First-principles data

* hydroxyl-covered monoclinic ZrO2(-111) with a bridging OH density of 4.5 × 10¹⁴ cm⁻², surface Zr atom (bonded to 6 O, and to O of the adsorbate; 1.7 Å below the adsorbate-free surface's top heavy atom; one of 2 alike) beside the adsorbed product of the step OH* + CF3COOH → O2CCF3* + H2O, areal coverage of 0.75 per square nanometer: r2SCAN ΔSCF on r2SCAN+rVV10 geometries (remark: its lab check passed, but had no case like this; its calibration, in a metal, may not carry over; the product may have lower forms; less sure for a transition metal in a compound) core-level Zr 3d5/2 binding energy (from the vacuum level of the adsorbate-free surface, calibrated to one measured line) 186.24 eV